Calculated properties

compound  space group  system  method  remark  result
(001)-oriented monoclinic HfO2 on amorphous SiO2  -  Si atom (bonded to 4 O at 1.57 to 1.75 Å; 2.6 Å from the defect's centre; 1.1 Å into the amorphous SiO2 from the interface) at an O vacancy (charge +2; 1.9 Å into the amorphous SiO2 from the interface) in a stack  HSE06 ΔSCF  atoms' shifts narrowly missed their lab check; one small model of the interface; includes a wider rearrangement of the stack; the frozen core made Si's shifts 12% too large in test molecules  Si 2p BE shift vs. the same atom without the defect 1.35 eV
2H-WS2 (P63/mmc) with Mo on 4.17% of the W sites (7.7×10²⁰ cm⁻³)  -  bulk layered crystal, periodic array of neutral dopants, at the undoped r2SCAN+rVV10 lattice, site symmetry -6m2  r2SCAN+rVV10  not checked against measurements  average distance from Mo to its nearest neighbors 2.411 Å; displacement of the Mo atom from its ideal lattice site 0.00 Å; mean radius R1 of the replaced atom's first coordination shell in the dopant-free host 2.409 Å
Si vacancy near the interface of SiO2 on the (1-100) face of 4H-SiC  -  3.7 Å into the 4H-SiC from interface 1, at a site bonded to 4 C  HSE06  one site in one model; this method missed its lab check  defect level (-1/-2) above EV of 4H-SiC 2.28 eV; -1/-2 ionization level below the CBM of 4H-SiC 0.85 eV; -1/-2 trap level above the valence band edge of amorphous SiO2 4.43 eV; E_CBM(a-SiO2) − ε(-1/-2) 3.04 eV; defect level (-2/-3) above EV of 4H-SiC 2.86 eV; -2/-3 ionization level below the CBM of 4H-SiC 0.28 eV
quartz (SiO2)  P3_221  complex of Si-site Al and Si-site Ga (AlSi–GaSi), charge -1, spin 1/2, about C1 symmetry, nucleus: Ga with 4 O at 1.78 to 1.90 Å, part of the defect, 1.9 Å from the atom with the most spin  PBEsol on HSE06 geometries  -  ⁶⁹Ga quadrupole coupling constant 26.2 MHz; Voronoi atomic spin population ρ -0.005 electrons
amorphous ternary oxide containing indium and gallium in a mole ratio of 1 to 5  -  H atom (neighbours Ga at 1.58 Å (which has 4 O); nearest O at 2.60 and 2.62 Å) at an O vacancy with one H 2.1 Å away (charge 0; as H on metal; the missing O was bonded to 3 Ga; the metals nearest to the vacant site are Ga at 1.7 Å, Ga at 2.2 Å, Ga at 2.4 Å, Ga at 3.2 Å and Ga at 3.4 Å)  LAK on r2SCAN geometries  not checked against measurements; a learned potential made the glass; this form is never the stable one in HSE06  isotropic hyperfine constant A_iso of ¹H 43.5 MHz; principal value of A(¹H) with the smallest magnitude 40.5 MHz; ¹H hyperfine interaction along the principal axis of second-strongest coupling 41.5 MHz; principal value of A(¹H) with the largest magnitude 48.3 MHz
t-Hf0.5Zr0.5O2 (001) slab in vacuum (P42/nmc, 6 cation layers)  -  indexed on a 3.6 × 3.6 × 5.2 Å cell, Hf and Zr in alternate planes, with 1 NH3 taken up on each face per 26 Å² cell  PBEsol on r2SCAN+rVV10 geometries  not checked against measurements; the film left that phase as it relaxed, and what it became depends on the search; the bare film is only metastable  mean NH3 uptake energy per molecule, relative to the adsorbate-free film (negative if downhill) -1.527 eV
Si(100)-(2×1), with one H on each dimer atom  -  F atom (in C4F5; bonded to C; F-C 1.36 Å) of reacted hexafluorobutadiene (split into C4F5 (on Si) and F (on Si)), coverage 0.85 per nm²  PBEsol ΔSCF on r2SCAN+rVV10 geometries  not checked against measurements; other products may be lower  F 1s core-electron binding-energy shift relative to molecular C4F6 in the gas phase, F bound to C at 1.35 Å -1.96 eV
Si dangling bond (backed by two O and one Si) with added Cl near the interface of SiO2 on Si(001) (model 2)  -  0.9 Å into the amorphous SiO2 from interface 1  HSE06  one site in one model; a nearby site is lower; a lower state of another sort isn't counted; the site was built around H, so may be tight; a lower structure may be missing; not checked against measurements  E_bind of Cl (isolated-atom reference, positive = stable against loss of the atom), same charge 0 with and without the atom 4.28 eV
SiC  F-43m  C-site S in the core of the 90° C-core Shockley partial, Burgers vector 1/6⟨112⟩, line along ⟨110⟩, glide plane (111), core structure: glide set, with the double-period reconstruction, one defect per 12.3 Å of line  r2SCAN  not checked against measurements  (+2/+1) transition level above the bulk valence band maximum for the defect at the dislocation core 0.73 eV; (+1/0) transition level above the bulk valence band maximum for the defect at the dislocation core 1.52 eV
interstitial H in amorphous In-W oxide (In:W = 5:1)  -  charge -1, with H bonded to In at 1.96 Å, In at 2.04 Å, and 2.68 Å from the nearest O  r2SCAN  a learned potential made the glass; this method's wavenumbers just missed their lab check  highest harmonic vibrational frequency of H 1208 cm^-1; Bader charge of H -0.44 e
HfO2:Sr (Pca2₁, 6.25% cation-site substitution, 3.12% of O sites vacant for charge balance)  -  (111) film at 0% biaxial strain, one quasi-random Hf30Sr2O62 cell, uniform polarization reversal through the tetragonal structure  HSE06 on r2SCAN+rVV10 geometries  not checked against measurements; the tetragonal structure is distorted  polarization switching barrier 67.7 meV per formula unit
HfS2 (P-3m1) with Br on 5.56% of the S sites (1.7×10²¹ cm⁻³)  -  bulk layered crystal, periodic array of neutral dopants, at the undoped r2SCAN+rVV10 lattice, no spin-orbit coupling  TASK on r2SCAN+rVV10 geometries  the same calculation in HSE06 missed its lab check  calculated bandgap shift upon doping, measured between the host-like band edges 0.080 eV
SiH3SiHSiH3 adsorbed on Ru/Si-terminated CsCl-type RuSi(110) precovered with 6.2 CO per nm²  -  0.97 nm² cell  rev-vdW-DF2  an adsorbed state may be short-lived  q_ads (Bader) 0.14 e; ΔΦ_ads -0.29 eV; highest harmonic wavenumber of the adsorbate 2290 cm^-1
otherwise uncovered (110) surface of GaSb  -  reaction H* + H* → H2(g) (recombinative desorption) at two top atoms that face each other across a trough (Ga-H and Sb-H), 1.58 nm² cell  rev-vdW-DF2//r2SCAN+rVV10  r2SCAN+rVV10 missed its lab check on barriers  activation energy Ea 0.51 eV; backward barrier from the adsorbed products 1.03 eV
hydrogenated amorphous silicon carbide (SiC:H) with 42% H (modelled as Si40C44H60)  -  reaction Si-CH3 + H2S → Si-SH + CH4 of one molecule with one Si-CH3 bond, at one 1.86 Å bond picked as typical, with the attacked Si bonded to 4 C, and the leaving C to 3 H and 1 Si at angles of 107°, 113° and 114° to the bond, at the transition state  r2SCAN+rVV10  the glass is a bond-switching model; the highest of 2 saddles  Bader charge on the attacked Si atom 2.34 e; Bader charge of the leaving carbon -0.06 e; net Bader charge on the reacting molecule's S -0.50 e; Bader charge on the transferred H atom 0.10 e
β-Ga2O3  C2/m  Ga-site Bi (BiGa), on the Ga site with 6 O neighbours at a mean 2.00 Å, net spin 1 μB at charge +1 and 0 μB at charge 0  HISS  such values missed their lab check  FWHM at 0 K of the luminescence from electron capture by a centre of charge +1 0.60 eV